Y2GaTe (C2/c), Si substituting for Ga, 1 in 10 by LDA (remark: doubtful: it includes the strain energy of another functional's geometry) → substitution energy -0.40 eV